Simulation summary

We ran DFT (PBE) on B4 Ni1 Tm3 (Immm, no. 71) and found that its formation energy is -0.2 eV/atom.
When Nb1 Ni1 Si6 W1 (I4mm, no. 107) is calculated with PET-OMat-S (machine-learned potential), the formation energy is -0.3 eV/atom.
When a sheet of FeGaO2Cl2 is calculated with DFT-LDA, the formation energy is -1.5 eV/atom.
When Na2Au (I4/mcm) is calculated with DFT (r2SCAN), the formation energy is -0.3 eV/atom.
We ran PBE+U on Fe2HgN2O8 (Fddd) and found that its formation energy is -0.6 eV/atom.
We ran MACE-MPA-0 (machine-learned potential) on Ge1 Sn1 W1 (C2/m, no. 12) and found that its formation energy is 0.3 eV/atom.
We ran DFT (PBE) on C3 N1 Ti4 (Pm-3m, no. 221) (remark: doubtful: it includes the strain energy of another functional's geometry) and found that its formation energy is -1.1 eV/atom.
When C4 Ta2 Ti1 V1 (P2/m, no. 10) is calculated with rev-vdW-DF2 (remark: doubtful: it includes the strain energy of another functional's geometry), the formation energy is -0.7 eV/atom.